## gas-phase reaction e + CoOI2 → CoI2 + O⁺ + 2e
r²SCAN-D4//ωB97X-D3(BJ) results
remark: not checked against measurements; a ground state's spin is unsure; an electronic state is unsure
thermodynamic threshold (T = 0 K): 16.20 eV

## gas-phase dissociative ionization e⁻ + Mg(OH)(OEt) → Mg(OH) + OEt⁺ (rearranged) + 2 e⁻
ωB97M-V//ωB97X-D3(BJ) results
remark: not checked against measurements
thermodynamic threshold (T = 0 K): 10.31 eV

## dissociative electron attachment to gas-phase GeCl3(NiPr2) yielding Cl⁻ and GeCl2(NiPr2)
ωB97M-V//ωB97X-D3(BJ) results
remark: not checked against measurements
thermodynamic threshold (T = 0 K): 0.22 eV

## gas-phase dissociative ionization e⁻ + Sn(OH)(acac) → Sn(acac) + OH⁺ + 2 e⁻, acac: acetylacetonato
r²SCAN-D4//ωB97X-D3(BJ) results
remark: not checked against measurements
thermodynamic threshold (T = 0 K): 16.99 eV

## the gas-phase dissociative ionization e⁻ + ZrF4(PH3) → ZrF3(PH3) + F⁺ + 2 e⁻
r²SCAN-D4//ωB97X-D3(BJ) results
remark: not checked against measurements
thermodynamic threshold (T = 0 K): 24.17 eV

## gas-phase reaction e + IrF2(NH2) → IrF(NH2) + F⁺ + 2e
CCSD(T)//ωB97X-D3(BJ) results
remark: not checked against measurements; a ground state's spin is unsure
thermodynamic threshold (T = 0 K): 21.07 eV

## the gas-phase dissociative electron attachment e⁻ + YCl2I → YClI⁻ + Cl
r²SCAN-D4//ωB97X-D3(BJ) results
remark: not checked against measurements
thermodynamic threshold (T = 0 K): 4.05 eV

## e + AlOCl → O + AlCl+ + 2e (dissociative ionization, gas phase)
ωB97M-V//ωB97X-D3(BJ) results
remark: not checked against measurements
thermodynamic threshold (T = 0 K): 13.46 eV

## gas-phase dissociative electron attachment e⁻ + Ge(vinyl) → Ge + C2H3⁻
B2GP-PLYP-D3(BJ)//ωB97X-D3(BJ) results
remark: not checked against measurements; an atom's spin-orbit lowering may be too small
thermodynamic threshold (T = 0 K): 2.46 eV

## the gas-phase dissociative ionization e⁻ + SbCl2(NHMe) → SbCl2 + NHMe⁺ (rearranged) + 2 e⁻
PBE0-D3(BJ)//ωB97X-D3(BJ) results
remark: not checked against measurements
thermodynamic threshold (T = 0 K): 8.63 eV

## gas-phase dissociative electron attachment e⁻ + pyrrole → C4H4N⁻ (SMILES C1=C[N]C=C1) + H
B2GP-PLYP-D3(BJ)//ωB97X-D3(BJ) results
remark: not checked against measurements
thermodynamic threshold (T = 0 K): 1.88 eV

## gas-phase dissociative ionization e⁻ + TiCl3(NEtMe) → TiCl3 + NEtMe⁺ (rearranged) + 2 e⁻
r²SCAN-D4//ωB97X-D3(BJ) results
remark: not checked against measurements
thermodynamic threshold (T = 0 K): 8.55 eV